DFT results

LAK with a full core hole on r2SCAN geometries gives an O atom (neighbours Ga at 1.89 Å (which has 4 O), Ga at 1.97 Å (4 O), In at 2.16 Å (4 O); 2.27 Å from the defect) at an O vacancy (charge +2; the missing O was bonded to 2 In and 1 Ga; nearest metals Ga at 2.1 Å, In at 2.4 Å, In at 2.8 Å, Ga at 3.5 Å and In at 3.8 Å) in amorphous InGaZnO4 (cooled at 270 K/ps) (1 eV broadening, energy scale calibrated to ZnO's measured peak) (remark: not checked against measurements; a learned potential made the glass; includes a lasting rearrangement of the glass) a peak cross-section of the O K-edge absorption (1st of 3 peaks) of 1.06 Mb, a peak cross-section of the O K-edge absorption (2nd of 3 peaks) of 0.53 Mb and a peak cross-section of the O K-edge absorption (3rd of 3 peaks) of 0.48 Mb.